Simulation summary

formula; system; theory; remark; result
C2H4 overlayer on Rh(111); 1.01 nm² cell; optB88-vdW//rev-vdW-DF2; a forced packing, past saturation; "mean adsorption energy per adsorbate (negative if bound) (7.0 per nm²) -0.73 eV; mean adsorption energy per adsorbate (negative if bound) (7.9 per nm²) -0.19 eV"
adlayer of dmbd on Ru(0001); 1.59 nm² cell, dmbd: 2,3-dimethylbutadiene; RPBE//rev-vdW-DF2; not checked against measurements; "mean adsorption energy per adsorbate (negative if bound) (0.6 per nm²) -0.62 eV; mean adsorption energy per adsorbate (negative if bound) (1.3 per nm²) -0.56 eV; mean adsorption energy per adsorbate (negative if bound) (1.9 per nm²) -0.47 eV; mean adsorption energy per adsorbate (negative if bound) (2.5 per nm²) -0.23 eV"
CH3 overlayer on Ir(211); 1.09 nm² cell; RPBE//rev-vdW-DF2; "the surface itself rearranges; at best metastable in rev-vdW-DF2; a forced packing, past saturation"; mean adsorption energy per adsorbate (negative if bound) (13.7 per nm²) -0.73 eV
an adlayer of iPr-dad on Si-terminated CoSi2(111); 1.49 nm² cell, iPr-dad: 1,4-diisopropyl-1,4-diazabutadiene; r2SCAN+rVV10//rev-vdW-DF2; not checked against measurements; "mean adsorption energy per adsorbate (negative if bound) (0.7 per nm²) -3.06 eV; mean adsorption energy per adsorbate (negative if bound) (1.3 per nm²) -2.87 eV; mean adsorption energy per adsorbate (negative if bound) (2.0 per nm²) -2.40 eV"
adlayer of PhMe on Mo(110); 1.12 nm² cell; optB88-vdW//rev-vdW-DF2; "not checked against measurements; a forced packing, past saturation"; mean adsorption energy per adsorbate (negative if bound) (3.6 per nm²) -1.02 eV
PF3 adsorbed on Si-terminated tetragonal MoSi2(112); 1.24 nm² cell; r2SCAN+rVV10//rev-vdW-DF2; not checked against measurements; "mean adsorption energy per adsorbate (negative if bound) (0.8 per nm²) -0.60 eV; mean adsorption energy per adsorbate (negative if bound) (1.6 per nm²) -0.60 eV; mean adsorption energy per adsorbate (negative if bound) (2.4 per nm²) -0.57 eV; mean adsorption energy per adsorbate (negative if bound) (3.2 per nm²) -0.58 eV; mean adsorption energy per adsorbate (negative if bound) (4.0 per nm²) -0.60 eV"